{"compound": "K₂AuYCl₆", "space_group": "Fm-3m, cubic", "system": "fixed K₂AuSbCl₆ cell", "method": "GGA-PBEsol", "calculated smallest direct gap [eV]": 2.636}
{"compound": "NbMn", "space_group": "Cmmm, orthorhombic", "method": "LDA", "electronic DOS g(E_F) [states/eV per atom]": 1.221, "mean carrier speed at the Fermi energy [10⁵ m/s]": 3.568, "spin polarization near the Fermi level [%]": 31.52, "largest atomic spin magnetic moment [μB]": 0.472}